DFT results

When a neutral Cu vacancy in Ba3Pt7Cu2 (R-3m) (36-atom cell, from the pure elements) is calculated with PET-MAD-S 1.6 (machine-learned potential), the formation energy is 0.88 eV.

When the (11-20) surface of LiSn3BiTe5 (R3m) (4.4 Å film) is calculated with DFT-HSE06, the avg. NN distance r_NN is 2.865 Å, the film thickness (nucleus to nucleus) is 2.151 Å and the shortest nearest-neighbor distance is 2.808 Å.

When In₂Au₃Pd₆Sb (Immm) is calculated with PET-MAD-S 1.6 (machine-learned potential), the Voigt–Reuss–Hill shear modulus is 32.05 GPa, the Young's modulus (Voigt–Reuss–Hill average) is 88.69 GPa, the ν (Hill average) is 0.384, the polycrystalline longitudinal sound velocity is 3.625 km/s, the transverse acoustic velocity v_T in polycrystalline form is 1.574 km/s and the Θ_D (elastic) is 206.2 K.

When CuAl3 (R-3m) is calculated with DFT (LDA), the mean density of states in a window of roughly ±0.2 eV centred on E_F is 0.365 states/eV per atom.